Computed values

When SnO2 (P42/mnm) doped on the Sn site at an atomic ratio As/(As+Sn) of 6.25% (1.7×10²¹ cm⁻³) (regularly spaced neutral dopants, constrained to the pristine r2SCAN cell, no SO coupling) is calculated with HSE06 on r²SCAN geometries (remark: not checked against measurements; the Fermi level is uncertain), the Fermi energy E_F above the conduction-band minimum (CBM) is 1.481 eV.
When SnO2 (P42/mnm) at a substitutional H doping level of 5.7×10²⁰/cm³ (1.04% of O positions) (regularly spaced neutral dopants, constrained to the pristine r2SCAN cell, no SO coupling) is calculated with r2SCAN (remark: not checked against measurements), the Fermi energy E_F above the conduction-band minimum (CBM) is 0.795 eV.
When zinc-blende SiC (3C, F-43m) containing 7.6×10²⁰ P atoms/cm³ in place of 1.56% of the C atoms (regularly spaced neutral dopants, constrained to the pristine r2SCAN cell, no SO coupling) is calculated with r2SCAN (remark: not checked against measurements), the Fermi level referenced to the CBM in the charged, jellium-compensated undoped cell with as many conduction electrons is 0.422 eV.
We ran LAK on r²SCAN geometries on Si3Ge:As (P-4m2, 4.17% of Si sites, [As] = 1.5×10²¹ cm⁻³) (ordered alloy, periodic array of neutral dopants, site beside 2 Si and 2 Ge, at the undoped r2SCAN lattice, site symmetry mm2, no spin-orbit coupling) (remark: not checked against measurements; another form is close in energy, and other methods may prefer it; the sampled k-points may miss some valleys) and found that its Fermi level referenced to the CBM in the charged, jellium-compensated undoped cell with as many conduction electrons is 0.492 eV.